Computed values

Crystal  Symmetry  Case  Method  Remark  ΔEf [eV per atom]
YScTa2Ir4Sb4  Pm, #6  1/1 SL  PBEsol  -  -0.76
WSiO4  I41md, #109  -  RPA@r²SCAN  -  -2.25
TaNi3Al2  P4/mmm, #123  -  r2SCAN  -  -0.52
Ru2Ge  Pnma  -  PBEsol  -  -0.12
Hf2HgN  P63/mmc  -  r²SCAN+SOC  -  -1.11
YCd3  Fm-3m, #225  -  AM05  doubtful: it includes the strain energy of another functional's geometry  -0.31
SrCaRh2O2  Pmmm, #47  2/2 SL  SevenNet-l3i5 (machine-learned potential)  doubtful: it relaxed to a cell whose proportions differ from the given one's by over 8%  -1.15
CuIn2AsS2  I-4m2, #119  -  N12  -  -0.31